Simulation summary

rev-vdW-DF2 predicts that TiI(ads) on the mixed Si–Ti termination of C54-TiSi2(131) (unit cell edges a < b < c) has a d_min(Ti–Si), adsorbate Ti to surface Si of 2.35 Å, a d_min(Ti_ads-Ti_surf) of 2.89 Å, a d_min(I–Ti), adsorbate I to surface Ti of 2.85 Å and a Ti–I bond distance in the adsorbate of 2.82 Å.